DFT results

A sheet of ZrTi2Sn2Se10 (C2/m) (2 layers) was studied in r2SCAN+D3(BJ), where its cleavage energy Ecl equals 0.36 J/m². Ge9C (11-20) (R3m, #160) (5.8 Å thick) was studied in DFT (LDA), where its density of states within about 0.2 eV of the Fermi energy equals 0.255 states/eV per atom. Within r2SCAN+rVV10, vanadium incorporated on the Ti sublattice (site 3 of 3) in Ti3Cr2CN4 (R3m, #160) (1 of 12 replaced) (remark: doubtful: it includes the strain energy of another functional's geometry) is found to have a substitution energy of 1.29 eV. Within HSE06+D3, a sheet of MgPSe3 (R-3) (1 layer) is found to have an ionization potential (IP) of 6.58 eV. ordered Sc2Cd0.5Zn0.5O4 (F-43m, #216) was studied in DFT-HSE06, where its calculated largest energy gap near the Fermi level equals 4.791 eV and its calculated occupied-unoccupied gap equals 4.791 eV. TaPt4 (C2/m) was studied in BEEF-vdW, where its density of states within about 0.4 eV of the Fermi energy equals 0.968 states/eV per atom. Within DFT-r2SCAN, Sc incorporated on the Ta sublattice (Sc_Ta) in CuCo2Ta (P4/mmm, #123) (1 of 8 replaced) is found to have a substitution energy of -0.20 eV. A neutral Se-on-Po antisite defect (Se_Po) (site 2 of 2) in Cs3PoSe (P-6, #174) (30-atom cell, μi = μi(pure element)) was studied in PET-MAD-S 1.6 (machine-learned potential), where its E_f equals -0.29 eV. Within DFT-PBEsol, Hf3Sb (110) (I-4, #82) (15.7 Å thick) is found to have a surface energy σ of 1.59 J/m². A neutral Co vacancy in TlCoCl3 (P63/mmc) (30-atom cell) was studied in DFT-r2SCAN, where its mean radial displacement of the defect's first coordination shell (positive outward) equals 0.195 Å and its largest displacement of a host atom equals 0.230 Å. Within r2SCAN+rVV10, a freestanding sheet of CaOBr is found to have an ionization potential (IP) of 7.77 eV. A sheet of SrGe2As2 (R-3m) (2 layers) was studied in DFT-HSE06, where its ionization potential (IP) equals 4.11 eV.